DFT results

Al3Be [Pm-3m], spin-orbit: if heavy by isotropic Eliashberg theory in r2SCAN => superconducting temperature by isotropic Eliashberg theory in r2SCAN, with any correction for spin-orbit coupling 5.0 K
Ga2Ni [Fm-3m], spin-orbit: if heavy by isotropic Eliashberg theory in r2SCAN => superconducting temperature by isotropic Eliashberg theory in r2SCAN, with any correction for spin-orbit coupling 0.4 K
B4RhRu2Tc [P-6m2], spin-orbit: if heavy by isotropic Eliashberg theory in r2SCAN => superconducting temperature by isotropic Eliashberg theory in r2SCAN, with any correction for spin-orbit coupling 0.0 K
orthorhombic B2Ru, spin-orbit: if heavy by isotropic Eliashberg theory in r2SCAN => superconducting temperature by isotropic Eliashberg theory in r2SCAN, with any correction for spin-orbit coupling 0.5 K
Zn3Zr [Pm-3m], spin-orbit: if heavy by isotropic Eliashberg theory in r2SCAN => superconducting temperature by isotropic Eliashberg theory in r2SCAN, with any correction for spin-orbit coupling 2.1 K
H2Ti [R-3m], spin-orbit: if heavy by isotropic Eliashberg theory in r2SCAN => superconducting temperature by isotropic Eliashberg theory in r2SCAN, with any correction for spin-orbit coupling 0.3 K
BNV3 [Pnma] by isotropic Eliashberg theory in r2SCAN => superconducting temperature by isotropic Eliashberg theory in r2SCAN, with any correction for spin-orbit coupling 1.4 K
N4NbTi4 [P3m1] by isotropic Eliashberg theory in r2SCAN => superconducting temperature by isotropic Eliashberg theory in r2SCAN, with any correction for spin-orbit coupling 8.6 K
ZrNb3N3 [Pm-3m], spin-orbit: if heavy by isotropic Eliashberg theory in r2SCAN => superconducting temperature by isotropic Eliashberg theory in r2SCAN, with any correction for spin-orbit coupling 9.7 K
B4MgNb [P6/mmm], spin-orbit: if heavy by isotropic Eliashberg theory in r2SCAN => superconducting temperature by isotropic Eliashberg theory in r2SCAN, with any correction for spin-orbit coupling 7.9 K
C2In2Nb3Zr [P3m1] by isotropic Eliashberg theory in r2SCAN => superconducting temperature by isotropic Eliashberg theory in r2SCAN, with any correction for spin-orbit coupling 0.0 K
Li5N4Rh [P4/m], spin-orbit: if heavy by isotropic Eliashberg theory in r2SCAN => superconducting temperature by isotropic Eliashberg theory in r2SCAN, with any correction for spin-orbit coupling 2.6 K